Computed values

## Ba3Fe2O7 [I4/mmm]
r2SCAN+U results
volume-normalized absorption cross section of a small nanosphere in water (400–700 nm): 15 μm²/μm³
volume-normalized absorption cross section of a small nanosphere in water (700–1350 nm): 14 μm²/μm³

## CaBiRh2O6 (calcium bismuth rhodium oxide) [R3]
r2SCAN results
principal EFG component V_zz at the Ca site: 3.17 ×10²¹ V/m²
η of the EFG at Ca: 0.00
Ca quadrupolar coupling constant C_Q (absolute value): 3.13 MHz
frequency of the uppermost Ca NQR line: 0.671 MHz
principal EFG component V_zz at the Bi site: 4.89 ×10²¹ V/m²
η of the EFG at Bi: 0.00